- amorphous InGaZnO4 (cooled at 270 K/ps), O atom (bonded to 1 In and 2 Ga; 1.79 Å from the defect) at interstitial H (charge +1; as a hydroxyl; nearest metals Ga at 2.4 Å, Ga at 2.6 Å, In at 2.7 Å, In at 2.8 Å and Ga at 2.9 Å): LAK on r2SCAN geometries (remark: such values missed their lab check; a learned potential made the glass) quadrupole coupling C_Q of ¹⁷O 4.55 MHz